DFT results

| crystal | system | theory | Ca effective coordination number | mean interatomic distance from Ca to its bonded neighbors [Å] | Zr effective coordination number | mean interatomic distance from Zr to its bonded neighbors [Å] | O effective coordination number | mean interatomic distance from O to its bonded neighbors [Å] |
|---|---|---|---|---|---|---|---|---|
| ZrO₂:Ca (6.25 cat%) in the monoclinic P21/c phase with compensating V_O on 3.12% of sites | εxx = εyy = +2% referred to the polar phase's (001) plane, this phase's own lowest-energy orientation, one SQS realization, Zr₃₀Ca₂O₆₂ | r2SCAN+rVV10 | 5.9 | 2.264 | 6.5 | 2.135 | 3.4 | 2.141 |